alpha-quartz SiO2 in No. 154, P substitutional on Si paired with an O vacancy (P_Si–V_O), charge 0, spin 1/2, about C1 symmetry, nucleus: O with 2 Si at 1.61 to 1.64 Å, 1.64 Å from the atom with the most spin, the lower in isotropic coupling's size of 2 such
functional: HSE
¹⁷O A-tensor eigenvalue of smallest magnitude: -36.1 MHz
¹⁷O principal hyperfine coupling constant (middle by magnitude): -36.5 MHz
largest-magnitude principal value of the ¹⁷O hyperfine tensor: -44.3 MHz
core spin-polarisation contribution to A_iso(¹⁷O): 0.86 MHz

wurtzite ZnO in No. 186, N substitutional on O (N_O), charge 0, spin 1/2, about Cs symmetry, nucleus: O with 4 Zn at 1.96 to 1.98 Å, 3.27 Å from the atom with the most spin, mean of 2 alike
functional: HSE
remark: its structure isn't quite that of the measured centre
¹⁷O A-tensor eigenvalue of smallest magnitude: -1.18 MHz
¹⁷O principal hyperfine coupling constant (middle by magnitude): 2.17 MHz
largest-magnitude principal value of the ¹⁷O hyperfine tensor: 2.41 MHz
core spin-polarisation contribution to A_iso(¹⁷O): 0.64 MHz

monoclinic HfO2 in No. 14, Fe substitutional on Hf (Fe_Hf), charge -1, spin 5/2, about C1 symmetry, nucleus: O with 1 Fe at 1.97 Å and 2 Hf at 2.05 to 2.11 Å, 1.97 Å from the atom with the most spin
functional: HSE
¹⁷O A-tensor eigenvalue of smallest magnitude: -9.69 MHz
¹⁷O principal hyperfine coupling constant (middle by magnitude): -12.4 MHz
largest-magnitude principal value of the ¹⁷O hyperfine tensor: -18.4 MHz
core spin-polarisation contribution to A_iso(¹⁷O): 3.59 MHz

anatase TiO2 in I41/amd, Cu on Ti's site, charge -2, spin 1/2, about C2v symmetry, nucleus: O with 2 Ti at 1.86 to 1.93 Å and 1 Cu at 1.96 Å, 1.96 Å from the atom with the most spin, mean of 2 alike
functional: HSE
¹⁷O A-tensor eigenvalue of smallest magnitude: -36.6 MHz
¹⁷O principal hyperfine coupling constant (middle by magnitude): -37.1 MHz
largest-magnitude principal value of the ¹⁷O hyperfine tensor: -60.1 MHz
core spin-polarisation contribution to A_iso(¹⁷O): 5.64 MHz

beta-Ga2O3, Cu substitutional on Ga (Cu_Ga), charge -1, spin 1/2, on the Ga site with 6 O at a mean 2.00 Å, about C1 symmetry, nucleus: O with 2 Ga at 1.80 to 1.89 Å and 1 Cu at 2.05 Å, 2.05 Å from the atom with the most spin
functional: HSE
¹⁷O A-tensor eigenvalue of smallest magnitude: -11.6 MHz
¹⁷O principal hyperfine coupling constant (middle by magnitude): -11.7 MHz
largest-magnitude principal value of the ¹⁷O hyperfine tensor: -29.9 MHz
core spin-polarisation contribution to A_iso(¹⁷O): 4.24 MHz

ZnGaInO4 in No. 10, N substitutional on O paired with a N substitutional on O (N_O–N_O), Ga and Zn ordered in rows, charge +3, spin 1/2, on the O site with 2 Ga and 2 Zn at a mean 1.99 Å and the O site with 1 Ga and 3 In at a mean 2.15 Å, about Cs symmetry, nucleus: O with 1 Zn at 1.94 Å and 3 In at 2.14 to 2.30 Å, 2.76 Å from the atom with the most spin, mean of 2 alike
functional: HSE
¹⁷O A-tensor eigenvalue of smallest magnitude: 2.58 MHz
¹⁷O principal hyperfine coupling constant (middle by magnitude): 3.07 MHz
largest-magnitude principal value of the ¹⁷O hyperfine tensor: -6.88 MHz
core spin-polarisation contribution to A_iso(¹⁷O): 2.56 MHz

monoclinic ZrO2 in P21/c, Al on Zr's site, charge +1, spin 1, about C1 symmetry, nucleus: O with 1 Al at 2.10 Å and 2 Zr at 2.28 to 2.41 Å, with the most spin
functional: HSE
remark: a lower, rearranged state exists
¹⁷O A-tensor eigenvalue of smallest magnitude: 32.8 MHz
¹⁷O principal hyperfine coupling constant (middle by magnitude): 41.0 MHz
largest-magnitude principal value of the ¹⁷O hyperfine tensor: -154 MHz
core spin-polarisation contribution to A_iso(¹⁷O): 57.9 MHz

sapphire (Al2O3), Fe substitutional on Al (Fe_Al), charge -2, spin 3/2, about C3 symmetry, nucleus: O with 3 Al at 1.78 to 1.89 Å and 1 Fe at 2.29 Å, 2.29 Å from the atom with the most spin, mean of 3 alike
functional: HSE
¹⁷O A-tensor eigenvalue of smallest magnitude: -9.55 MHz
¹⁷O principal hyperfine coupling constant (middle by magnitude): -10.1 MHz
largest-magnitude principal value of the ¹⁷O hyperfine tensor: -15.2 MHz
core spin-polarisation contribution to A_iso(¹⁷O): 0.82 MHz

HfZrO4 in Pc, interstitial N, polar orthorhombic phase, Hf and Zr in alternate (001) planes, charge +2, spin 1/2, about C1 symmetry, nucleus: O with 2 Zr at 2.06 to 2.18 Å and 1 Hf at 2.09 Å, 2.49 Å from the atom with the most spin
functional: HSE
¹⁷O A-tensor eigenvalue of smallest magnitude: -2.67 MHz
¹⁷O principal hyperfine coupling constant (middle by magnitude): -2.99 MHz
largest-magnitude principal value of the ¹⁷O hyperfine tensor: -12.4 MHz
core spin-polarisation contribution to A_iso(¹⁷O): 2.45 MHz

tetragonal SrTiO3 in I4/mcm, Mg on Ti's site, charge -1, spin 1/2, about C1 symmetry, nucleus: O with 1 Ti at 1.95 Å, 1 Mg at 2.10 Å and 2 Sr at 2.57 to 2.61 Å, with the most spin
functional: HSE
remark: this charge is never the stable one; some of the distortion may be the host's own
¹⁷O A-tensor eigenvalue of smallest magnitude: 40.2 MHz
¹⁷O principal hyperfine coupling constant (middle by magnitude): 41.3 MHz
largest-magnitude principal value of the ¹⁷O hyperfine tensor: -203 MHz
core spin-polarisation contribution to A_iso(¹⁷O): 70.4 MHz

cubic In2O3, interstitial H atom paired with an O interstitial (H_i–O_i), charge 0, spin 1/2, about C1 symmetry, nucleus: O with 4 In at 2.16 to 2.22 Å, 2.52 Å from the atom with the most spin
functional: HSE
remark: this charge is never the stable one
¹⁷O A-tensor eigenvalue of smallest magnitude: -6.69 MHz
¹⁷O principal hyperfine coupling constant (middle by magnitude): -6.83 MHz
largest-magnitude principal value of the ¹⁷O hyperfine tensor: -56.0 MHz
core spin-polarisation contribution to A_iso(¹⁷O): 14.0 MHz